With PBEsol+DMFT, we obtain for a (0001) slab of Fe₂Co₃ (about 10 Å thick ({111} on the underlying cubic axes), with Ru for the outermost Fe) a max. long-lived d moment (PM state) of 0.520 Bohr magnetons, a largest instantaneous d-shell magnetic moment of 1.590 Bohr magnetons and a quasiparticle mass enhancement 1/Z of 1.671.

With PBEsol+DMFT, we obtain for the (100) surface of Sr2Cu2CoO2S2 [I4/mmm] (3.8 Å film) a max. long-lived d moment (PM state) of 1.958 Bohr magnetons and a largest instantaneous d-shell magnetic moment of 2.023 Bohr magnetons.

Calculations on V2S [P4/nmm] with PBEsol+DMFT yield a max. long-lived d moment (PM state) of 0.209 Bohr magnetons, a largest instantaneous d-shell magnetic moment of 1.862 Bohr magnetons and a quasiparticle mass enhancement 1/Z of 1.286.

With PBEsol+DMFT, we obtain for CuO₂Br (112̄0) [R3̄m, rhombohedral] (4.7 Å film) a max. long-lived d moment (PM state) of 0.584 Bohr magnetons, a largest instantaneous d-shell magnetic moment of 0.951 Bohr magnetons and a quasiparticle mass enhancement 1/Z of 1.985.

With PBEsol+DMFT, we obtain for Ti₂Ru₄Ni₂AlSi₃ [I4mm, tetragonal] a max. long-lived d moment (PM state) of 0.097 Bohr magnetons, a largest instantaneous d-shell magnetic moment of 1.566 Bohr magnetons and a quasiparticle mass enhancement 1/Z of 1.160.

Calculations on CaFeNiAs₂ (100) [I4̄m2, tetragonal] (6.0 Å film) with PBEsol+DMFT (remark: not the ground state) yield a max. long-lived d moment (PM state) of 2.046 Bohr magnetons and a largest instantaneous d-shell magnetic moment of 2.407 Bohr magnetons.

Calculations on CoNi5 [P2/m] with PBEsol+DMFT yield a max. long-lived d moment (PM state) of 1.365 Bohr magnetons, a largest instantaneous d-shell magnetic moment of 1.779 Bohr magnetons and a quasiparticle mass enhancement 1/Z of 2.670.

With PBEsol+DMFT, we obtain for the (110) surface of HfZr3VN5 [I4mm] (4.5 Å film) (remark: not the ground state) a max. long-lived d moment (PM state) of 1.843 Bohr magnetons and a largest instantaneous d-shell magnetic moment of 2.403 Bohr magnetons.

With PBEsol+DMFT, we obtain for hcp Co (0001) (9.9 Å film) a max. long-lived d moment (PM state) of 0.931 Bohr magnetons, a largest instantaneous d-shell magnetic moment of 1.669 Bohr magnetons and a quasiparticle mass enhancement 1/Z of 2.270.

Calculations on CrRh₃ [P6₃/mmc, hexagonal] with PBEsol+DMFT yield a max. long-lived d moment (PM state) of 1.226 Bohr magnetons, a largest instantaneous d-shell magnetic moment of 2.511 Bohr magnetons and a quasiparticle mass enhancement 1/Z of 1.681.

Calculations on La₄CoBiSb [Amm2, orthorhombic] with PBEsol+DMFT yield a max. long-lived d moment (PM state) of 0.063 Bohr magnetons, a largest instantaneous d-shell magnetic moment of 1.377 Bohr magnetons and a quasiparticle mass enhancement 1/Z of 1.037.

Calculations on Ni₂Se₃ [R3̄, rhombohedral] with PBEsol+DMFT yield a max. long-lived d moment (PM state) of 0.116 Bohr magnetons, a largest instantaneous d-shell magnetic moment of 1.075 Bohr magnetons and a quasiparticle mass enhancement 1/Z of 1.245.

With PBEsol+DMFT, we obtain for Mo substituting for Fe (site 1 of 4) in MnFe4PdNi4 [P4mm] (12.5% Mo) a max. long-lived d moment (PM state) of 3.276 Bohr magnetons and a largest instantaneous d-shell magnetic moment of 3.493 Bohr magnetons.

Calculations on ScNiCu (110) [I4mm, tetragonal] (11.3 Å film) with PBEsol+DMFT yield a max. long-lived d moment (PM state) of 0.093 Bohr magnetons, a largest instantaneous d-shell magnetic moment of 0.993 Bohr magnetons and a quasiparticle mass enhancement 1/Z of 1.128.

Calculations on substitutional Hf on the Y site (HfY) in cubic Laves phase YCo₂ (1 in 8) with PBEsol+DMFT yield a max. long-lived d moment (PM state) of 0.386 Bohr magnetons and a largest instantaneous d-shell magnetic moment of 1.508 Bohr magnetons.

With PBEsol+DMFT, we obtain for a (10-11) film of Fe3Ga2 (about 8 Å thick, with Mo for the outermost Fe) a max. long-lived d moment (PM state) of 1.375 Bohr magnetons, a largest instantaneous d-shell magnetic moment of 2.126 Bohr magnetons and a quasiparticle mass enhancement 1/Z of 2.296.